DFT results

substitutional fluorine impurity (F_O) in amorphous InGaZnO4 prepared by melt quenching at 3 K/ps, O site, original bond lengths Ga–O 1.90 Å, Zn–O 1.92 and 2.01 Å, In–O 2.30 Å / DFT (r2SCAN) (remark: a learned potential made the glass; not checked against measurements; one site in one model) / reaction energy of filling the O vacancy (negative if favourable) (from ½F2, charge 0 when empty and +1 when filled, Fermi level at the conduction band minimum): -4.54 eV / reaction energy of filling the O vacancy (negative if favourable) (from ½F2, charge +2 when empty and +1 when filled, Fermi level at the conduction band minimum): -4.03 eV
aqueous oxidation of the Si-Si bond of SiF-Si at a corner of a ten-atom cage cut from silicon and capped with H, as on a (111) face (a cluster model of silicon) by peracetic acid, with 3 extra water molecules treated explicitly, 1 mol L⁻¹ etchant, oxidation via a multistep mechanism / PBE0-D3(BJ)/SMD//B3LYP-D4 (remark: this method missed its lab check; in ωB97M-V/SMD it lies below a neighboring minimum, so is no barrier from that side) / Gibbs energy of the first transition state relative to the separated reactants (Si-O forms and H transfer, 25 °C): 69.6 kJ/mol
surface step NCHO* + O* → NCO* + OH* on the (111) face of copper / harmonic transition-state theory on optB88-vdW//rev-vdW-DF2 (remark: the same calculation in rev-vdW-DF2 missed its lab check on barriers) / log10 of the forward rate constant in s⁻¹ (200 °C, per site at unit coverages): 1.9 / log10 of the forward rate constant in s⁻¹ (300 °C, per site at unit coverages): 3.9 / log10 of the forward rate constant in s⁻¹ (400 °C, per site at unit coverages): 5.3 / log10 of the backward rate constant in s⁻¹ (300 °C, per site at unit coverages): -6.2
a single Nb adatom on monolayer MoS2 / r²SCAN+rVV10 (remark: this method missed its lab check on barriers) / hopping diffusion barrier in the easiest direction: 0.686 eV
gaseous MoO2(NMe2)2⁺, doublet, cation of: bis(dimethylamido)dioxomolybdenum / ωB97X-D3(BJ) / zero-point energy: 4.630 eV
diamond cubic Si in Fd-3m, C on Si's site next to interstitial Cr, charge 0, spin 2, about Cs symmetry, nucleus: Si with 4 Si at 2.31 to 2.39 Å and 1 Cr at 2.57 Å, 2.57 Å from the atom with the most spin / DD-PBE0 on HSE06 geometries / net spin on the atom (in its Voronoi cell): 0.036 electrons
the Al vacancy on Al/Y-terminated D019 Al3Y(0001), ideal cut / DFT (PBEsol) (remark: the same calculation in r2SCAN missed its lab check on pure metals' adatoms; this ideal face wouldn't be stable in equilibrium) / migration barrier: 0.87 eV / activation energy of diffusion, formation plus migration (stoichiometric crystal at 300 °C): 1.43 eV
NH2/NH-terminated β-Si3N4(0001) (6.0 NH2 nm⁻², 6.0 NH nm⁻²), reaction N-MoF5* + NH3 + NH3 → N-MoF4(NH2)* + NH3·HF (co-reactant's ligand exchange; following N-H* + MoF6 → N-MoF5* + HF; the grafted Mo is bonded to one N of the surface; one surface proton has also moved), A = 1.50 nm² per surface cell / rev-vdW-DF2//r²SCAN+rVV10 (remark: not checked against measurements) / co-adsorption energy of both molecules before reaction (negative if bound): -0.85 eV / reaction energy (from the separated reactants to the adsorbed products, before desorption): -0.34 eV
a shorted capacitor of polar (Pca21) HfO2 (001) between Cu(111) electrodes, 8 cation planes thick, fcc Cu strained to fit the film, abrupt single-domain model, polarization counted from cubic fluorite / PBEsol with a finer k-mesh on r²SCAN+rVV10 geometries (remark: the same calculation in HSE06 missed its lab check; the electrode is strained by up to 5.3%) / electron barrier (interface that the polarization points away from): 2.22 eV / electron barrier (interface that the polarization points toward): 2.45 eV / hole barrier (interface that the polarization points away from): 2.20 eV / hole barrier (interface that the polarization points toward): 1.97 eV
wurtzite ZnO, Si substitutional on Zn, charge +2, atom: O with 1 Si at 1.66 Å and 3 Zn at 2.14 to 2.15 Å, 1.7 Å from the defect / HSE06 ΔSCF on r²SCAN geometries (remark: such values missed their lab check) / core-level O 1s binding-energy shift (relative to the perfect crystal): 2.18 eV
gaseous TeCl(OMe), name: chloro(methoxo)tellurium / r²SCAN-D4//ωB97X-D3(BJ) (remark: not checked against measurements) / vertical ionization energy: 8.35 eV / adiabatic ionization energy: 8.15 eV / vertical electron affinity: 0.54 eV / adiabatic electron affinity: 2.08 eV / anion vertical detachment energy: 3.06 eV
HfAl2O5 (amorphous), one H2O molecule, guest stationary in the most stable position of one cell, its centre 2.1 Å from the nearest atom of the empty glass, nearest guest–host pair H–O at 1.38 Å / r²SCAN+rVV10 (remark: a learned potential made the glass; bonds of the glass change; for the intact gas, which may also react with the glass) / harmonic wavenumber of the guest with the glass held still (7th highest mode): 440 cm-1 / harmonic wavenumber of the guest with the glass held still (8th highest mode): 370 cm-1 / harmonic wavenumber of the guest with the glass held still (9th highest mode): 290 cm-1
SiO2(101) surface (α-cristobalite) bearing 4.9 OH/nm² as single silanols, reaction O-H* + SiH4 → O-SiH3* + H2 (first ligand exchange), A = 1.63 nm² per surface cell / RPBE//r²SCAN+rVV10 (remark: not checked against measurements) / adsorption energy before reaction (negative if bound): 0.12 eV / reaction energy (from the separated reactants to the separated products): -0.53 eV / reaction energy (from the separated reactants to the adsorbed products, before desorption): -0.59 eV / desorption energy of the gaseous product: 0.05 eV
H3PO4-assisted hydrolysis of the Si–N bond in the SiCN cluster model Si(NH2)3-NHSi(CH3)3 in aqueous solution, associative attack at 1 molar etchant, with 3 more water molecules included explicitly / LC-ωPBE-D3(BJ)/SMD//B3LYP-D4 (remark: this method missed its lab check; the vibrations don't confirm a saddle) / Gibbs energy of the fifth transition state relative to the separated reactants (H transfer, 25 °C): -26.8 kJ/mol
arsenic atom replacing sulfur in a free-standing 1T-PtS2 monolayer / r²SCAN+rVV10+SOC (remark: such values missed their lab check) / transition level above valence band (+1/0): -0.13 eV / transition level below conduction band (+1/0): 2.15 eV / transition level relative to the vacuum level (+1/0): -6.73 eV / transition level above valence band (0/-1): 0.96 eV / transition level below conduction band (0/-1): 1.06 eV / transition level relative to the vacuum level (0/-1): -5.64 eV
amorphous In-Zn-O with In:Zn = 1:3, Zn atom (bonded to 4 O at 1.91 to 2.06 Å) (the higher in coupling of 2 such), quenched structure 4, no defects / r²SCAN with semicore states (remark: such values missed their lab check; a learned potential made the glass) / quadrupole coupling C_Q of ⁶⁷Zn: 18.3 MHz
the aqueous cleavage of the Si-N bond of SiF-NH at a corner of the cage Si4(NH)6, whose other corners bear H (a cluster model of silicon nitride) by HF2⁻, 3 further explicit waters, etchant at 1 mol/L, an alternative to the lowest path found, associative path / ωB97M-V/SMD//B3LYP-D4 (remark: this method missed its lab check; ωB97M-V's Si-N barriers are far below those from measured etch rates) / Gibbs energy barrier at 25 °C (largest rise from the reactants or any minimum reached first): 63.8 kJ/mol
gaseous SO(OH)⁺, singlet, cation of: hydroxooxosulfur / ωB97X-D3(BJ) / zero-point energy: 0.503 eV
benzaldehyde adsorbed on bare α-MoO3(010), molecular adsorption, coverage 0.77 nm⁻² / r²SCAN+rVV10 / adsorption energy (negative if bound): -0.53 eV
c-BAs, Cl substitutional on As, charge state 0, 2 unpaired spins / DFT (PBEsol) (remark: from a small supercell, whose images affect the defect strongly) / distance from Cl to B (the 2 nearest B): 1.97 Å / stretching force constant between Cl and B (the 2 nearest B): 2.0 eV/Å² / distance from Cl to B (the 3rd nearest B): 2.62 Å / stretching force constant between Cl and B (the 3rd nearest B): 0.5 eV/Å² / distance from Cl to B (the 4th nearest B): 2.65 Å / stretching force constant between Cl and B (the 4th nearest B): 1.9 eV/Å²
dissociation of adsorbed CNH2 into adsorbed CNH and H on Ir(111) / r²SCAN+rVV10//rev-vdW-DF2 (remark: not checked against measurements) / reaction energy (each species adsorbed separately): 0.44 eV
AlN(0001) with 75% of the surface Al atoms bearing NH2 and 25% bearing NH3, bis(cyclopentadienyl)dihydridomolybdenum adsorbed, A = 1.00 nm² per cell / transition-state theory on optB88-vdW//r²SCAN+rVV10 (remark: not checked against measurements; the polar slab has an unscreened field) / Arrhenius activation energy of molecular desorption (250 °C): 0.69 eV / log10 of the rate constant of molecular desorption in s⁻¹ (150 °C): 8.7 / log10 of the rate constant of molecular desorption in s⁻¹ (250 °C): 10.3 / log10 of the rate constant of molecular desorption in s⁻¹ (350 °C): 11.3 / log10 of the rate constant of molecular desorption in s⁻¹ (450 °C): 12.1
a-Al2O3 with a surface OH coverage of 7.2 per nm², MoO2Cl2 adsorbed on a full inhibitor layer of HCOOH (bound by HCOOH + OH* → CHO2* + H2O; 4.5 per nm²), A = 1.11 nm² per cell / ωB97M-V//r²SCAN+rVV10 (remark: not checked against measurements; one patch of a glass that a learned potential made; the slab has a lower form) / molecular adsorption energy (negative if bound): -1.09 eV
RuSi in Pm-3m / PBEsol + non-self-consistent spin-orbit coupling on rescaled r²SCAN geometries (remark: not checked against measurements) / bulk ballistic conductance per area at 300 K (along [011]): 0.431 ×10¹⁵ S/m²
gas-phase oxidative addition of NH3 to RhCl(CO) to form RhH(NH2)Cl(CO) / ωB97X-D3(BJ) / reaction entropy at 298 K and 1 bar: -140.8 J/(mol K) / zero-point contribution to the reaction enthalpy: 2.9 kJ/mol
GaSb in F-43m, S_Sb at the (110) APB, charge state +1 / PBEsol on rescaled r²SCAN geometries (VASP) (remark: not checked against measurements) / segregation energy (on the site nearest the fault plane, negative if bound): 0.326 eV / segregation energy (on the lowest site near the fault, negative if bound): -0.039 eV
the Ta adatom on Al-terminated D022 Al3Ta(001), ideal cut, lowest-energy termination / DFT (PBEsol) (remark: the same calculation in r2SCAN missed its lab check on pure metals' adatoms; its lowest form is Ta on Al's site plus Al adatom; this ideal face wouldn't be stable in equilibrium) / migration barrier: 3.19 eV / activation energy of diffusion, formation plus migration (stoichiometric crystal at 300 °C): 4.33 eV / saddle-point energy relative to the unreconstructed defect: 1.16 eV
dissociation of adsorbed MoO2 into adsorbed MoO and O on Mo(110) / rev-vdW-DF2 (remark: this method puts whole depositions too far uphill) / reaction energy (each species adsorbed separately): 0.02 eV
amorphous phase of In-Ga-Zn-O with 1:4:1 cation stoichiometry, In atom (neighbours O at 2.07, 2.12, 2.14, 2.14 and 2.14 Å; nearest metal Ga at 3.29 Å; 4.64 Å from the defect) at an O vacancy (charge +1; the missing O was bonded to 3 Ga; nearest metals Ga at 1.6 Å, Ga at 1.8 Å, Ga at 2.4 Å, Ga at 3.6 Å and Ga at 3.7 Å) / DFT (r2SCAN) (remark: a learned potential made the glass; this form is never the stable one in HSE06) / net s spin on the atom (in its PAW sphere): 0.002 electrons / net p spin on the atom (in its PAW sphere): 0.002 electrons / net d spin on the atom (in its PAW sphere): 0.001 electrons
amorphous In-Zn-O with In:Zn = 1:1, O atom (neighbours Zn at 1.94 Å (which has 4 O), In at 2.08 Å (6 O), In at 2.17 Å (6 O), In at 2.18 Å (5 O); 2.93 Å from the defect) at an O vacancy holding two H (charge 0; as two H on metals; the missing O was bonded to 4 In; nearest metals In at 2.1 Å, In at 2.1 Å, In at 2.3 Å, In at 2.5 Å and In at 3.5 Å) / r²SCAN ΔSCF (remark: not checked against measurements; a learned potential made the glass; includes a lasting rearrangement of the glass) / core-level O 1s binding-energy shift (relative to its element's mean in the defect-free film): 0.42 eV
wurtzite Al0.75Sc0.25N co-doped with Zn (8.33% of cation sites) and Si (8.33% of cation sites), σ = 0, single SQS configuration, Al28Sc12Si4Zn4N48 / hybrid DFT (HSE06) / longitudinal sound speed along c at open circuit: 9.04 km/s
ordered Hf0.5Zr0.5O2 in Pc, interstitial He diffusion, an ordered alloy, path: the lowest for long-range travel within one plane, charge 0 / DFT (r2SCAN) (remark: a rival form or path lies close; not checked against measurements) / lowest principal value of the saddle's elastic dipole less the ground state's orientation average (positive if it expands the crystal): -10.1 eV / middle principal value of the saddle's elastic dipole less the ground state's orientation average (positive if it expands the crystal): -2.3 eV / highest principal value of the saddle's elastic dipole less the ground state's orientation average (positive if it expands the crystal): 3.0 eV